* Ac2B15 (#166): r2SCAN ρ 5.54 g/cc, formation energy ΔEcp relative to the most competing phases -8 meV/atom, E_coh 6.38 eV per atom, DOS at EF 0.07 per eV per atom